Computed values

rVV10 gives monoclinic HfS6TiZr [Cm, #8] (remark: doubtful: the cell and its end members may not have kept one structure) an energy of mixing from HfZr2S6 and HfTi2S6 in the C2/m structure of 8.192 meV/atom.